{"compound": "Ti4GeSi", "space_group": "P4/mcc", "method": "r2SCAN meta-GGA", "volume [Å³/atom]": 15.8}
{"compound": "tetragonal Ca2CuZn4Si3", "space_group": "P-4m2", "method": "r2SCAN meta-GGA", "volume [Å³/atom]": 17.4}
{"compound": "orthorhombic Hf6Zr3O", "space_group": "Cmc2_1", "method": "r2SCAN meta-GGA", "volume [Å³/atom]": 20.7}
{"compound": "Y4Pd3Ga", "space_group": "Pmm2", "method": "r2SCAN meta-GGA", "volume [Å³/atom]": 22.7}